DFT results

aluminium nitride, vacancy-lithium pair (Va_N–Li_Al), charge 0, spin 1/2, about Cs symmetry, nucleus: Al with 4 N at 1.86 to 1.91 Å, 3.0 Å from the atom with the most spin, mean of 2 alike | DD-PBE0 on HSE06 geometries (remark: rough, as it's sensitive to the k-mesh; the isotropic part lacks core polarization) | isotropic hyperfine parameter a for ²⁷Al 10.9 MHz | b(²⁷Al) = (A_∥ − A_iso)/2 0.82 MHz